First-principles data

Crystal, Space group, System, Theory, Result
SnHgNiBa6, No. 71, without spin polarization, r2SCAN, density 5.22 g/cm³; cohesive energy 2.55 eV/atom; states at Fermi level 1.058 per eV per atom
RbPdAuCl4, P4/mmm, -, r2SCAN, largest atomic moment 0.66 μB; magnetisation 0.00 T; size of the spin polarisation at Fermi level 0.0 %; lead of parallel spins over the best other order -14 meV per magnetic atom